Computed values

Ag6 Au2 Mn1 (C2/m) | DFT-PBEsol | lattice parameter along the a axis 12.35 Å | cell parameter along the b axis 3.969 Å | cell parameter along the c axis 6.384 Å | density 12.28 g cm⁻³ | mean nearest-neighbor separation 2.809 Å | conventional unit cell angle β 108.7 deg
In1 N6 Sc4 Y1 (P-3m1) | HISS | computed largest eigenvalue gap in the neighborhood of the Fermi level 1.847 eV | computed energy gap between occupied and unoccupied states 1.847 eV
Pt3PdSe8 (R-3m), sheet, 2 layers | r2SCAN+D3(BJ)-ATM | cleavage energy E<sub>cl</sub> 0.29 J m⁻²
Hf3TaAl2C2 (P3m1), Sc substituting for Hf (site 2 of 3), 1 in 12 | DFT-r2SCAN | density of states N(E) averaged over approximately E<sub>F</sub> ± 0.4 eV 0.328 states/eV per atom
Cd2 Mg1 S3 (001) (Immm), d<sub>slab</sub> = 11.3 Å | r2SCAN+rVV10 | ionization potential (IP) 5.60 eV
P1 Ru1 Se1 (P2<sub>1</sub>/c) | PET-OMAD-S (machine-learned potential) | atomic volume 16.0 Å^3/atom
L10 CoPt, Ti atom occupying a Pt lattice site, site fraction 1/16 | DFT-PBEsol (remark: doubtful) | density of states N(E) averaged over approximately E<sub>F</sub> ± 0.4 eV 1.176 states/eV per atom | spin polarization ratio near the Fermi energy -53.32 % | net spin magnetisation per cell 32.35 μB | maximum local spin moment 1.808 μB
antiperovskite La3InO (Pm-3m), neutral La vacancy, 40-atom cell | DFT-PBEsol | density of states N(E) averaged over approximately E<sub>F</sub> ± 0.4 eV 0.695 states/eV per atom
Ge4 Si3 Sn3 (Imm2), B atom occupying a Sn lattice site (site 2 of 3), site fraction 1/9 | DFT-r2SCAN | computed largest eigenvalue gap in the neighborhood of the Fermi level 0.353 eV | computed energy gap between occupied and unoccupied states 0.000 eV
Bi1 La1 Sb1 Y1 (R3m), Se atom occupying a Sb lattice site, site fraction 1/7 | N12 | density of states N(E) averaged over approximately E<sub>F</sub> ± 0.4 eV 0.247 states/eV per atom
Nb1 Rh5 Sc1 Zr5 (P1), widely separated impurity pair | MACE-MPA-0 (machine-learned potential) | pair interaction energy (negative = attractive) -0.127 eV
Ge2 N2 O1 (Cm), Ta atom occupying a Ge lattice site, site fraction 1/12 | DFT (LDA) (remark: doubtful: it includes the strain energy of another functional's geometry) | substitution energy E<sub>sub</sub> -0.55 eV
Sc4SbTe3 (I4/mmm) | DFT-r2SCAN | density of states N(E) averaged over approximately E<sub>F</sub> ± 0.2 eV 0.635 states/eV per atom
Pt1 Te1 Y2 (11-20) (R3m), d<sub>slab</sub> = 6.2 Å | r2SCAN+SOC (remark: doubtful: it includes the strain energy of another functional's geometry) | surface energy γ 1.07 J m⁻²
Ga1 In5 P1 Sb5 (Cm), neutral Sb vacancy defect (site 2 of 5), relative to the pure elements, supercell of 36 atoms | DFT-HSE06 (remark: doubtful: it includes the strain energy of another functional's geometry) | formation energy 2.58 eV
hexagonal LiO (P63/mmc), Sc substituting for Li (site 1 of 2), 1 in 16 | SCAN | net spin magnetisation per cell 2 μB | maximum local spin moment 0.600 μB
C2 Hf1 Zr3 (P-3m1) | DFT-PBEsol (remark: doubtful: the average over energy may be far from the value at the Fermi level itself, and can even change the other way) | density of states N(E) averaged over approximately E<sub>F</sub> ± 0.4 eV 0.795 states/eV per atom
Ga2 S4 Sb1 (I4/m) | DFT-r2SCAN | lattice parameter along the a axis 7.391 Å | cell parameter along the c axis 6.087 Å | density 3.889 g cm⁻³ | mean nearest-neighbor separation 2.363 Å | minimum interatomic distance 2.296 Å
CaRuGa2 (Pnma) | DFT-r2SCAN | density of states N(E) averaged over approximately E<sub>F</sub> ± 0.4 eV 0.472 states/eV per atom
Ag1 Cu1 Na1 P1 S4 (I-4) | BEEF-vdW | bulk modulus K 45 GPa
Ag1 Br6 Cu1 Ir1 (R3) | DFT (LDA) (remark: doubtful: it includes the strain energy of another functional's geometry) | ΔE<sub>mix</sub> vs. R-3 Ag<sub>2</sub>IrBr<sub>6</sub> and R-3 Cu<sub>2</sub>IrBr<sub>6</sub> 4.167 meV atom⁻¹
In2 Nb5 (100) (C2/m), d<sub>slab</sub> = 14.9 Å | DFT-HSE06 | density of states N(E) averaged over approximately E<sub>F</sub> ± 0.2 eV 0.586 states/eV per atom
Au1 Ge1 La1 Sr1 (F-43m), Sb atom occupying a Ge lattice site, site fraction 1/8 | DFT-PBEsol | substitution energy E<sub>sub</sub> -0.62 eV
Cl6 K2 Sn1 Sr1 (R3), neutral Sr-on-K antisite defect (site 1 of 2), relative to the pure elements, supercell of 30 atoms | DFT-HSE06 (remark: doubtful: it includes the strain energy of another functional's geometry) | formation energy -0.47 eV
Hf3ZrBi2As2 (P3m1), P substituting for As (next to 6 Hf), 1 in 8 | DFT-HSE06 | density of states N(E) averaged over approximately E<sub>F</sub> ± 0.4 eV 0.234 states/eV per atom
Cd2 Cu4 S2 Se6 Si1 Sn1 (Cm) | DFT-r2SCAN | directionally averaged hole effective mass (harmonic mean) 0.267 m_e | ΔE<sub>mix</sub> vs. Cm Cu<sub>2</sub>CdSnSSe<sub>3</sub> and Cm Cu<sub>2</sub>CdSiSSe<sub>3</sub> 8.853 meV atom⁻¹
Ni1 V5 (010) (Cmmm), d<sub>slab</sub> = 18.1 Å | MACE-MPA-0 (machine-learned potential) | surface energy γ 2.78 J m⁻²
Ag2 S4 Si1 Zn1 (Fmm2) | BLYP | CBM effective mass 0.21 m_e
In2 Ti1 (010) (Cmmm), d<sub>slab</sub> = 13.1 Å | MACE-MPA-0 (machine-learned potential) | surface energy γ 1.01 J m⁻²
Au1 Mg3 (P6<sub>3</sub>cm), In atom occupying an Au lattice site, site fraction 1/6 | DFT-r2SCAN | density of states N(E) averaged over approximately E<sub>F</sub> ± 0.4 eV 0.267 states/eV per atom
Al1 As3 In3 Sb1 (Amm2) | MS-PBEl | atomic volume 29.1 Å^3/atom
ScZrP2 (P4/mmm), (110) surface, 5.2 Å film | PET-OMAD-S (machine-learned potential) | surface energy γ 0.94 J m⁻²